Compound; Space group; System; Functional; Remark; Result
tetragonal PbTiO3(001) thin film (space group P4mm) with platinum (001) top and bottom electrodes shorted together; -; single-domain PbO-terminated slab at -2% biaxial misfit strain, 17 cation layers thick, fcc Pt constrained to the slab's in-plane lattice, abrupt contacts; r2SCAN+rVV10; not checked against measurements; "out-of-plane zero-field polarization of the structure in the film's middle 106.4 μC/cm²; electric displacement field in the film's middle 105.4 μC/cm²; out-of-plane strain in the film's middle (relative to the bulk at the same in-plane lattice) -0.6 %; mean out-of-plane polar cation-anion offset in the bulk 0.54 Å"
GaN(11-20) surface without adsorbates; -; reaction Be (adatom) + Ga (top layer) → Be (top layer) + Ga (adatom) (incorporation of an adatom), A = 1.14 nm² per surface cell; RPBE//r2SCAN+rVV10; not checked against measurements; incorporation energy (negative if favourable) -2.02 eV
HCHO adsorbed on the Si-terminated CoSi2(111) surface precovered with 16.1 Si atoms/nm²; -; in-plane cell area 1.12 nm²; r2SCAN+rVV10//rev-vdW-DF2; the same calculation in rev-vdW-DF2 missed its lab check on clean surfaces; "adsorption energy (negative if bound) -1.77 eV; change in adsorption energy from the clean surface (positive if weaker) -0.28 eV"
OH-terminated α-Al2O3(0001) with a bridging-OH coverage of 15.3 per nm²; -; reaction O-H* + Al(OiPr)3 → O-Al(OiPr)2* + iPrOH (first ligand exchange), A = 1.37 nm² per surface cell; r2SCAN+rVV10; other bonds change too; zero-point correction to the reaction energy (from the separated reactants to the separated products) -0.01 eV
the reaction MoO2(NH3)Cl2* → MoO2(HCl)(NH2)Cl* on Mo/N-terminated β-Mo2N(001); -; -; rev-vdW-DF2; this method puts whole depositions too far uphill; reaction energy (each species adsorbed separately) 1.26 eV
BeO; P6_3mc; inversion domain boundary of the type IDB* on (10-10), ε_⊥ = −3% (tension positive), energies as enthalpies at the resulting constant normal stress; HSE06 on r2SCAN geometries; not checked against measurements; fault energy 223 mJ/m²
CoSi2(111)/3C-SiC(111) coincidence interface (Si/Si termination) containing interstitial B; -; areal solute density 1/1.10 nm⁻², commensurate 9:13 surface cells, θ = 13.9°, ε(SiC) = 1.5%, 1.5%; PBEsol; "the same calculation in r2SCAN missed its lab check; an idealized interface, with no sites tried inside the SiC"; Rice-Wang change in the work of separation per solute atom (negative if embrittling) (solute on the CoSi2 fracture surface) 0.78 eV
clean Pt(111) surface; -; reaction MoCp2H2 → MoH2(C5H5)* + C5H5* (MoCp2H2 = bis(cyclopentadienyl)dihydridomolybdenum), A = 1.07 nm² per cell; optB88-vdW//r2SCAN+rVV10; "r2SCAN+rVV10 missed its lab check on barriers; a higher saddle may lie on the way; its electronic state is in doubt; the path was followed in a higher electronic state"; transition-state energy (relative to the separated reactants) -2.44 eV
AlN (wurtzite), In content 25% of cation sites; -; fully relaxed, one Al36In12N48 SQS, lowest unconstrained polarization switching pathway found for 48 f.u.; HSE06 on r2SCAN+rVV10 geometries; not checked against measurements; switching barrier 93.7 meV per formula unit
dissociative (e,2e) reaction of gas-phase RuOBr3 leading to neutral RuBr3 and the O⁺ ion; -; -; B2GP-PLYP-D3(BJ)//ωB97X-D3(BJ); not checked against measurements; thermochemical threshold energy at 0 K 18.39 eV
isolated Co adatom on a 1T-HfS2 monolayer; -; -; r2SCAN+rVV10; -; "distance to the nearest S atom (at its lowest site) 2.17 Å; height above the clean surface's outermost atom (at its lowest site) 0.42 Å; Bader charge (at its lowest site) 0.39 e; magnitude of its Hirshfeld spin moment (at its lowest site) 1.28 μB"
the reaction CH3CH2I* → C2H5* + I* on Rh(111); -; -; rev-vdW-DF2; not checked against measurements; reaction energy (each species adsorbed separately) -1.21 eV